{"compound": "hexagonal La2O3", "space_group": "P-3m1", "system": "interstitial O, charge -1, spin 1/2, about C2h symmetry, nucleus: La with 8 O at 2.35 to 2.85 Å, 2.65 Å from the atom with the most spin, mean of 4 alike", "method": "r2SCAN on HSE06 geometries", "remark": "this charge is never the stable one; the isotropic part lacks core polarization", "A_iso(¹³⁹La) [MHz]": -13.6, "anisotropic HF constant b of ¹³⁹La (defined by A∥ = a + 2b) [MHz]": 1.77}